Computed values

Y10In3Te3 (space group P-62m), neutral Te-on-Y antisite (next to 3 In, 2 Te and 10 Y), 32-atom cell; r2SCAN; average outward displacement of the defect's nearest neighbors: 0.031 Å; maximum host-atom displacement: 0.221 Å
Al9Ni2Sr (space group P6/mmm), neutral Al vacancy (10-fold site), 24-atom simulation cell; r2SCAN; average outward displacement of the defect's nearest neighbors: -0.051 Å; maximum host-atom displacement: 0.180 Å
LiBaSb (space group P63/mmc), neutral Li vacancy, 24-atom cell; PBEsol; average outward displacement of the defect's nearest neighbors: 0.082 Å; maximum host-atom displacement: 0.095 Å
GaIn2P3 (space group Pmn2_1), neutral P-on-In antisite defect (site 1 of 2), 24-atom simulation cell; r2SCAN; average outward displacement of the defect's nearest neighbors: -0.092 Å; maximum host-atom displacement: 0.367 Å
ordered BaIn0.5Ga3.5 (space group P-4m2), neutral Ba vacancy, 30-atom simulation cell; r2SCAN; average outward displacement of the defect's nearest neighbors: -0.059 Å; maximum host-atom displacement: 0.116 Å
Al6CuNi2Pt3 (space group Cmmm), neutral Al vacancy (next to 6 Al, 4 Ni and 4 Pt), 24-atom simulation cell; r2SCAN (remark: doubtful: a label or description may not fit the structure that was computed); average outward displacement of the defect's nearest neighbors: 0.002 Å
MoNb2TaS8 (space group Pmm2), neutral S vacancy (site 1 of 4), 24-atom simulation cell; r²SCAN+D3(BJ); average outward displacement of the defect's nearest neighbors: 0.099 Å; maximum host-atom displacement: 0.383 Å
GaCa4Sb (space group P4/mmm), neutral Sb vacancy, 24-atom simulation cell; r2SCAN; average outward displacement of the defect's nearest neighbors: 0.035 Å; maximum host-atom displacement: 0.035 Å
Ta4Nb3W (space group P4/mmm), neutral Ta vacancy (14-fold site), 32-atom cell; r2SCAN; average outward displacement of the defect's nearest neighbors: -0.025 Å; maximum host-atom displacement: 0.095 Å
Ga6RhSr (space group P4/mmm), neutral Sr vacancy, 32-atom simulation cell; r2SCAN; average outward displacement of the defect's nearest neighbors: -0.041 Å; maximum host-atom displacement: 0.139 Å
Y2Pt4GeSi3 (space group P-4m2), neutral Y-on-Pt antisite (site 1 of 3), 30-atom cell; r2SCAN; average outward displacement of the defect's nearest neighbors: 0.268 Å; maximum host-atom displacement: 0.272 Å
HfRhNiSn (space group F-43m), neutral Ni-on-Sn antisite, 32-atom cell; r2SCAN; average outward displacement of the defect's nearest neighbors: -0.022 Å; maximum host-atom displacement: 0.096 Å
TaCo4Cu (space group F-43m), neutral Co vacancy, 24-atom cell; r2SCAN; average outward displacement of the defect's nearest neighbors: -0.179 Å; maximum host-atom displacement: 0.244 Å
CuIn5S4Se4 (space group P-42m), neutral Se vacancy, 28-atom cell; r2SCAN; average outward displacement of the defect's nearest neighbors: 0.141 Å; maximum host-atom displacement: 1.632 Å
Zn3FeY4 (space group P4/mmm), neutral Zn-on-Fe antisite defect, 32-atom simulation cell; r2SCAN; average outward displacement of the defect's nearest neighbors: 0.031 Å; maximum host-atom displacement: 0.043 Å
CoIrLaSi2 (space group I-4m2), neutral Si-on-Co antisite defect, 25-atom simulation cell; r2SCAN; average outward displacement of the defect's nearest neighbors: 0.115 Å; maximum host-atom displacement: 0.116 Å
Al3RhNb2 (space group P6_3/mmc), neutral Rh vacancy, 36-atom simulation cell; r2SCAN; average outward displacement of the defect's nearest neighbors: -0.100 Å; maximum host-atom displacement: 0.123 Å
AgIrBa2C (space group P4/mmm), neutral C vacancy, 30-atom simulation cell; r2SCAN; average outward displacement of the defect's nearest neighbors: 0.065 Å; maximum host-atom displacement: 0.065 Å
Na2MnZrSe4 (space group P2/m), neutral Zr-on-Mn antisite, 32-atom cell; r2SCAN (remark: not the ground state); average outward displacement of the defect's nearest neighbors: -0.007 Å; maximum host-atom displacement: 0.064 Å
In2ZnIr (space group P6_3/mmc), neutral In vacancy, 32-atom simulation cell; r2SCAN; average outward displacement of the defect's nearest neighbors: -0.185 Å; maximum host-atom displacement: 0.641 Å
Zn3Au4Sc (space group P4/mmm), neutral Sc vacancy, 32-atom simulation cell; r2SCAN; average outward displacement of the defect's nearest neighbors: -0.091 Å; maximum host-atom displacement: 0.148 Å
NaIn2GaI4 (space group P2/m), neutral I vacancy (next to 1 Ga, 3 In and 2 Na), 32-atom cell; r2SCAN; average outward displacement of the defect's nearest neighbors: -0.145 Å; maximum host-atom displacement: 0.620 Å
AlIn6Sb7 (space group I-4m2), neutral In vacancy (site 3 of 3), 28-atom simulation cell; r2SCAN; average outward displacement of the defect's nearest neighbors: -0.272 Å; maximum host-atom displacement: 0.384 Å
ordered ZrIn0.5Al0.5 (space group P4/mmm), neutral Al vacancy, 32-atom simulation cell; r2SCAN; average outward displacement of the defect's nearest neighbors: -0.013 Å; maximum host-atom displacement: 0.060 Å